Simulation summary

Calculations on the (010) surface of Ta5W in Cmmm (6.9 Å film) with r2SCAN yield a density of states within about 0.2 eV of the Fermi level of 1.176 states/eV per atom.
With r2SCAN+D4+SOC, we obtain for the (110) In2SbSe surface in P4/mmm, #123 (5.9-Å-thick slab) a density of states within about 0.2 eV of the Fermi level of 0.296 states/eV per atom.
With WC, we obtain for the (110) surface of Ta2MoPd in P4/mmm (11.4 Å film) (remark: doubtful) a density of states within about 0.2 eV of the Fermi level of 0.736 states/eV per atom.
With HSE12, we obtain for the (11-20) Nb2Ta2CN3 surface in P-3m1, #164 (7.7-Å-thick slab) a density of states within about 0.2 eV of the Fermi level of 0.296 states/eV per atom.
Calculations on the (11-20) IrBa surface in P63/mmc, #194 (10.9-Å-thick slab) with HSE06 yield a density of states within about 0.2 eV of the Fermi level of 0.843 states/eV per atom.
Calculations on the (001) Al3GaW3Ge2 surface in C2, #5 (13.3-Å-thick slab) with PBEsol yield a density of states within about 0.2 eV of the Fermi level of 0.465 states/eV per atom.
Calculations on the (001) WMg3N3 surface in Cmcm, #63 (11.1-Å-thick slab) with vdW-DF-cx yield a density of states within about 0.2 eV of the Fermi level of 0.187 states/eV per atom.
Calculations on the (101) Ni4W surface in I4/m, #87 (6.0-Å-thick slab) with HSE06 yield a density of states within about 0.2 eV of the Fermi level of 0.643 states/eV per atom.
Calculations on the (110) surface of La5Zn4Al in P4/mmm (10.4 Å film) with r2SCAN+SOC yield a density of states within about 0.2 eV of the Fermi level of 0.901 states/eV per atom.
Calculations on the (100) surface of ZrTiSn in I4/mmm (7.9 Å film) with HISS yield a density of states within about 0.2 eV of the Fermi level of 0.533 states/eV per atom and a spin polarisation near the Fermi level of 3.35 %.
Calculations on CoRh4 in C2/m, #12 with r2SCAN yield a density of states within about 0.2 eV of the Fermi level of 1.228 states/eV per atom, a spin polarisation near the Fermi level of -8.59 % and a largest spin moment on one atom of 2.124 μB.
Calculations on the (101) GaZnHf4 surface in P4/mcc, #124 (8.1-Å-thick slab) with HSE03 yield a density of states within about 0.2 eV of the Fermi level of 0.857 states/eV per atom.